DFT results

Task: estimate the DFT (LDA) result for a neutral tellurium monovacancy (site 1 of 3) in titanium manganese telluride Ti2MnTe6 [P-3m1, #164] (36-atom cell, from the pure elements) (remark: doubtful: it includes the strain energy of another functional's geometry).
Answer: formation enthalpy 1.45 eV

Task: estimate the HSE06+D3 result for Sc4TeSe3Cl4 [Fmm2, #42].
Answer: average distance d_avg from Te to the 4 nearest atoms 2.856 Å

Task: estimate the DFT-r2SCAN result for the (11-20) surface plane of niobium indium sulfide NbInS2 [P-6m2, #187] (4.9 Å film).
Answer: electronic DOS in a window of about ±0.2 eV centered on the Fermi energy 0.297 states/eV per atom

Task: estimate the DFT-r2SCAN result for P substituting for C (site 1 of 4) in Hf5ZrC4N2 [P3m1] (1 in 16).
Answer: substitution energy 1.79 eV

Q: What does optB88-vdW give for the Ca-Cu-Al compound CaCuAl [I4/mmm, #139] (remark: doubtful: it includes the strain energy of another functional's geometry)?
A: The formation energy is -0.33 eV per atom.

Q: What does DFT-HSE06 give for Sc5As4Se [Immm]?
A: The electronic DOS in a window of about ±0.4 eV centered on the Fermi energy is 0.179 states/eV per atom.

Task: estimate the vdW-DF3-opt2 result for a (100) film of HfPd2Cu (about 8 Å thick ({110} on the underlying tetragonal axes), with Ni for the outermost Cu).
Answer: vacuum work function 4.59 eV

Q: What does DFT-HSE06 give for the (111) surface of Cs2ThI6 [Fm-3m] (13.7 Å film)?
A: The ionization energy is 6.59 eV.

Task: estimate the BEEF-vdW result for aluminum incorporated on the gallium sublattice in Mg-In-Ga compound Mg14InGa [P4/mmm, #123] (1 in 4) (remark: doubtful).
Answer: electronic DOS in a window of about ±0.4 eV centered on the Fermi energy 0.386 states/eV per atom

Q: What does DFT-r2SCAN give for the (10-10) surface plane of indium gallium oxide InGaO2 [R-3m, #166] (5.2 Å film)?
A: The average nearest-neighbor distance is 1.904 Å, the separation of the film's two opposite outermost atomic planes is 5.755 Å and the shortest interatomic distance d_min is 1.771 Å.

Task: estimate the optB88-vdW result for the (010) surface of Hf2ZrRhAu2Al3 [Amm2] (17.4 Å film).
Answer: vacuum work function 3.97 eV

Q: What does DFT-PBEsol give for a neutral ytterbium monovacancy in ytterbium palladium silicide YbPd2Si2 [I4/mmm, #139] (25-atom cell)?
A: The electronic DOS in a window of about ±0.4 eV centered on the Fermi energy is 0.518 states/eV per atom.